DFT results

a free-standing (111) film of 10 cation layers cut from polar orthorhombic (Pca21) ZrO2, polar axis c, with 1 × (OH⁻ added on the positive face and H⁺ added on the negative face) per 46 Å² cell by PBEsol on r²SCAN+rVV10 geometries (remark: not checked against measurements; the bare film is only metastable) → energy of reaction of the pristine film with H2O, per charge pair formed on its faces (negative if exothermic) -2.895 eV
slab model of the tetragonal HfO2 (110) surface (P42/nmc, free-standing, 6 cation layers), planes indexed using lattice constants 3.6, 3.6, 5.2 Å, after adsorption of 1 NH3 on each face of the 26 Å² cell by LDA on r²SCAN+rVV10 geometries (remark: not checked against measurements; it may have no barrier to the lower form; the bare film was held to its symmetry; only metastable) → E_ads per NH3 on the clean slab (negative if exothermic) -1.845 eV
a free-standing (011) film of 4 cation layers cut from polar orthorhombic (Pca21) Hf0.5Zr0.5O2, polar axis c, Hf and Zr in alternate planes, with 1 × (F⁻ added on the positive face and O replaced by F on the negative face) per 37 Å² cell by r²SCAN on r²SCAN+rVV10 geometries (remark: not checked against measurements; the bare film is only metastable) → surface charge-pair formation energy E_f with respect to the clean film (per pair, HF in, H2O out, favorable if negative) -4.290 eV